Simulation summary

At the DFT-LDA level, B₂CaO₆Y (space group R-3) shows a density of states within about 0.4 eV of the Fermi level of 0.523 states/eV per atom.